Computed values

Formula, Symmetry, Functional, Mean distance from the P site to its 3 nearest neighbours [Å]
SiGe2P4, P21/m, r2SCAN meta-GGA, 2.306